DFT results

At the vdW-DF-cx level, BiScO3 (space group R-3) shows a mass per unit volume of 7.32 g/cm^3 and an energy relative to the most stable decomposition products of 72 meV per atom.

At the DFT-r2SCAN level, Hf3TcAl2 (space group P-3m1) shows a mass per unit volume of 10.56 g/cm^3, a cohesive energy E_c of 5.83 eV atom⁻¹ and a DOS(E_F) of 0.695 per eV per atom.

According to DFT-r2SCAN, Li2Ti3O6 (space group Fddd) has a mass per unit volume of 4.05 g/cm^3, an energy relative to the most stable decomposition products of 26 meV per atom, a cohesive energy E_c of 6.11 eV atom⁻¹ and a DOS(E_F) of 0.29 per eV per atom.

According to DFT-r2SCAN, MnAl6C4 (space group P-3m1) has a mass per unit volume of 3.17 g/cm^3, an energy relative to the most stable decomposition products of 101 meV per atom, a cohesive energy E_c of 5.16 eV atom⁻¹ and a DOS(E_F) of 0.07 per eV per atom.

At the DFT-r2SCAN level, ZrMoC2 (space group R3m) shows a mass per unit volume of 7.55 g/cm^3, an energy relative to the most stable decomposition products of 129 meV per atom, a cohesive energy E_c of 7.09 eV atom⁻¹ and a DOS(E_F) of 0.21 per eV per atom.

According to DFT-PBEsol, Mn3BeSi4 (space group P4/mmm) has a mass per unit volume of 5.51 g/cm^3, an energy relative to the most stable decomposition products of 110 meV per atom and a DOS(E_F) of 0.48 per eV per atom.

According to DFT-r2SCAN, Rb5AlO4 (space group P21/c) has a mass per unit volume of 3.94 g/cm^3, an energy relative to the most stable decomposition products of 5 meV per atom and a cohesive energy E_c of 3.66 eV atom⁻¹.

At the DFT-r2SCAN level, VCoSi (space group Pnma) shows a mass per unit volume of 6.41 g/cm^3, an energy relative to the most stable decomposition products of -32 meV per atom and a cohesive energy E_c of 5.24 eV atom⁻¹.

At the DFT-r2SCAN level, NbVO5 (space group Pnma) shows a mass per unit volume of 3.22 g/cm^3, an energy relative to the most stable decomposition products of -36 meV per atom and a cohesive energy E_c of 6.33 eV atom⁻¹.

According to vdW-DF3-opt2, Cs2Ta3Ru2MoTe6 (space group Pm) has a mass per unit volume of 7.66 g/cm^3, an energy relative to the most stable decomposition products of 15 meV per atom and a DOS(E_F) of 0.31 per eV per atom.

At the DFT-r2SCAN level, AgBS2 (space group I-42d) shows a mass per unit volume of 4.70 g/cm^3, an energy relative to the most stable decomposition products of 44 meV per atom and a cohesive energy E_c of 4.07 eV atom⁻¹.

According to r2SCAN+rVV10, chalcopyrite InGaP2 (space group I-42d) has a mass per unit volume of 4.53 g/cm^3, an energy relative to the most stable decomposition products of 10 meV per atom and a cohesive energy E_c of 3.62 eV atom⁻¹.

According to r2SCAN+rVV10, SrSn2P2 (space group R-3m) has a mass per unit volume of 4.99 g/cm^3, an energy relative to the most stable decomposition products of -25 meV per atom and a cohesive energy E_c of 3.82 eV atom⁻¹.

According to DFT-r2SCAN, CsTe2O6 (space group R-3m) has a mass per unit volume of 5.69 g/cm^3, an energy relative to the most stable decomposition products of -99 meV per atom and a cohesive energy E_c of 3.77 eV atom⁻¹.

According to DFT-r2SCAN, CsHf2Zr4As3Te6 (space group C2/m) has a mass per unit volume of 5.91 g/cm^3, an energy relative to the most stable decomposition products of -17 meV per atom, a cohesive energy E_c of 4.87 eV atom⁻¹ and a DOS(E_F) of 0.38 per eV per atom.

At the DFT-r2SCAN level, CsCuPTe2Se (space group P2_1/c) shows a mass per unit volume of 4.72 g/cm^3, an energy relative to the most stable decomposition products of 51 meV per atom and a cohesive energy E_c of 2.98 eV atom⁻¹.

At the DFT-r2SCAN level, CaZnGaSi5As2 (space group P-3m1) shows a mass per unit volume of 3.69 g/cm^3, an energy relative to the most stable decomposition products of 23 meV per atom and a cohesive energy E_c of 3.92 eV atom⁻¹.

At the DFT-r2SCAN level, Tb4PtGa12 (space group Im-3m) shows a mass per unit volume of 8.80 g/cm^3, an energy relative to the most stable decomposition products of -7 meV per atom and a DOS(E_F) of 0.19 per eV per atom.

According to DFT (LDA), Sc2MoTc3 (space group P6_3/mmc) has a mass per unit volume of 8.12 g/cm^3, an energy relative to the most stable decomposition products of -7 meV per atom and a DOS(E_F) of 0.80 per eV per atom.

According to r2SCAN+rVV10, SmHgW2O8 (space group P2_1/c) has a mass per unit volume of 7.47 g/cm^3 and an energy relative to the most stable decomposition products of 32 meV per atom.

At the r2SCAN+rVV10 level, Hg9Po4Se5 (space group I-4m2) shows a mass per unit volume of 8.54 g/cm^3, an energy relative to the most stable decomposition products of 43 meV per atom, a cohesive energy E_c of 1.78 eV atom⁻¹ and a DOS(E_F) of 0.01 per eV per atom.

According to DFT-r2SCAN, GdFe3O6 (space group P21/c) has a mass per unit volume of 6.31 g/cm^3 and a cohesive energy E_c of 5.68 eV atom⁻¹.

According to DFT-r2SCAN, BiRhTe (space group P2_13) has a mass per unit volume of 10.31 g/cm^3, an energy relative to the most stable decomposition products of -73 meV per atom and a cohesive energy E_c of 3.75 eV atom⁻¹. When BiRhTe (pyrite type) is measured, the density is 10.61 g/cm³ (298 K, X-ray density).

According to DFT-r2SCAN, Hf8ReOs7 (space group Pm-3m) has a mass per unit volume of 17.87 g/cm^3, an energy relative to the most stable decomposition products of -2 meV per atom, a cohesive energy E_c of 7.94 eV atom⁻¹ and a DOS(E_F) of 0.16 per eV per atom.